Simulation summary

DD-PBE0 predicts that F on O's site in amorphous InGaZnO4 (cooled at 270 K/ps) (at an O site originally bonded to Zn at 1.93 Å, In at 2.06 Å, In at 2.13 Å) (remark: a learned potential made the glass; not checked against measurements; one site in one model) has an energy of the oxygen vacancy filling reaction with half a molecule of F2 (defect charge 0 unfilled and +1 filled, Fermi level at the conduction band minimum, negative if favoured) of -4.44 eV and an energy of the oxygen vacancy filling reaction with half a molecule of F2 (defect charge +2 unfilled and +1 filled, Fermi level at the conduction band minimum, negative if favoured) of -5.04 eV.